Calculated properties

Task: estimate the GFN1-xTB (tight binding) result for 2H-niobium diselenide.
Answer: density of states within about 0.2 eV of the Fermi energy 1.508 states/eV per atom

Task: estimate the optB86b-vdW result for Nb₂RuMo₄ intermetallic (space group R3m, No. 160).
Answer: density of states within about 0.2 eV of the Fermi energy 0.775 states/eV per atom

Q: What does hybrid DFT (HSE06) give for HfZr4Zn (space group P4/mmm)?
A: The density of states within about 0.2 eV of the Fermi energy is 1.035 states/eV per atom.

Task: estimate the DFT-PBEsol result for the ruthenium cobalt lead oxide RuCoPbO₆ (space group P312, No. 149) (at 8 GPa).
Answer: density of states within about 0.2 eV of the Fermi energy 0.468 states/eV per atom, spin polarization near EF 28.63 % and maximum site-projected spin moment 0.535 Bohr magnetons

Q: What does hybrid DFT (HSE06) give for Ni₂In₃ intermetallic (space group P3̄m1, No. 164)?
A: The density of states within about 0.2 eV of the Fermi energy is 0.274 states/eV per atom.

Q: What does hybrid DFT (HSE06) give for InGa3BSb5 (space group R3m)?
A: The density of states within about 0.2 eV of the Fermi energy is 0.029 states/eV per atom.

Q: What does LAK give for MgAg₃ intermetallic (space group Pmmm, No. 47)?
A: The density of states within about 0.2 eV of the Fermi energy is 0.277 states/eV per atom and the average Fermi velocity is 11.55 10⁵ m/s.

Q: What does hybrid DFT (HSE06) give for SrCoSi (space group P4/nmm)?
A: The density of states within about 0.2 eV of the Fermi energy is 0.405 states/eV per atom, the Hill shear modulus is 32.57 GPa, the E_Hill is 77.56 GPa, the c11 is 151.6 GPa, the c12 is 15.37 GPa and the c13 is 17.38 GPa.

Task: estimate the MS-B86bl result for RhIrNi₂Al₄ intermetallic (space group Pmm2, No. 25).
Answer: density of states within about 0.2 eV of the Fermi energy 0.402 states/eV per atom

Q: What does DFT-PBEsol give for AgIn₅ intermetallic (space group P4/mmm, No. 123)?
A: The density of states within about 0.2 eV of the Fermi energy is 0.415 states/eV per atom, the direction-averaged Drude plasma frequency is 9.268 eV, the ħω_p,ab is 9.443 eV, the free-carrier plasma energy in the c direction is 8.908 eV, the directionally averaged resistivity–mean free path product is 7.874 10⁻¹⁶ Ω m² and the product of resistivity and electron mean free path in the ab plane is 7.586 10⁻¹⁶ Ω m².

Q: What does HSEsol give for the zirconium silicide ZrSi₇ (space group Fm3̄m, No. 225) (remark: doubtful)?
A: The density of states within about 0.2 eV of the Fermi energy is 0.330 states/eV per atom.

Q: What does DFT (r2SCAN) give for Nb₂IrPt₅ intermetallic (space group I4/mmm, No. 139) (-3% uniaxial strain along [100])?
A: The density of states within about 0.2 eV of the Fermi energy is 0.877 states/eV per atom, the E_strained − E_unstrained is 16.36 meV/atom and the uniaxial stress σ (positive in tension) is -11.92 GPa.

Task: estimate the DFT (LDA) result for YSc₃In₄ intermetallic (space group I4/mmm, No. 139).
Answer: density of states within about 0.2 eV of the Fermi energy 0.939 states/eV per atom

Task: estimate the r²SCAN+SOC result for the titanium rhenium boride Ti₂ReB₂ (space group P4/mbm, No. 127).
Answer: density of states within about 0.2 eV of the Fermi energy 0.246 states/eV per atom

Task: estimate the mBEEF result for infinite-layer SrCuO₂ (space group P4/mmm, No. 123) (+2.25% uniaxial strain along [100], other dimensions held).
Answer: density of states within about 0.2 eV of the Fermi energy 0.185 states/eV per atom, average Fermi velocity 6.651 10⁵ m/s, E_strained − E_unstrained 3.828 meV/atom and uniaxial stress σ (positive in tension) 5.242 GPa

Q: What does r²SCAN+D3(BJ)-ATM give for the titanium gallium nitride Ti₆Ga₂N (space group P3̄m1, No. 164)?
A: The density of states within about 0.2 eV of the Fermi energy is 0.930 states/eV per atom.